DFT results

Q: What does PET-OMat-S (machine-learned potential) give for cubic CdGaYEr in F-43m?
A: The formation energy is -0.5 eV atom⁻¹.

Q: What does HSE06@PBE give for monoclinic Li4Cl3Br in C2/m?
A: The calculated minimum direct energy gap is 6.842 eV.

Task: estimate the DFT (PBE) result for Pt6ZnSn in P4/mmm (+1.2% uniaxial strain along [001]).
Answer: atomic volume 16 A^3/atom

Q: What does MACE-MPA-0 (machine-learned potential) give for trigonal Al2CuPt2 in P3m1 (remark: without LO-TO splitting)?
A: The highest phonon wavenumber at q = 0 (without LO–TO splitting) is 327 cm⁻¹.

Q: What does r2SCAN+D3(BJ) give for trigonal SnHfS4 in P-3m1 (under uniaxial strain of -0.8% in the [11-20] direction)?
A: The atomic volume is 22 A^3/atom.

Task: estimate the DFT (PBEsol) result for rhombohedral Al2PSb in R-3m (remark: doubtful).
Answer: ⟨vF⟩ 9.955 10⁵ m/s

Task: estimate the optB88-vdW result for rhombohedral VTaLi2O6 in R3 (remark: doubtful).
Answer: me* 2.42 m₀

Task: estimate the DFT (PBEsol) result for orthorhombic TaCrS4 in Cmmm.
Answer: lattice parameter a 7.998 Å, unit-cell edge length b 8.158 Å, cell parameter along the c axis 3.386 Å, ρ_calc 5.429 g/cm3, avg. NN distance rNN 2.338 Å and shortest Cr–neighbor distance in the first coordination shell 2.294 Å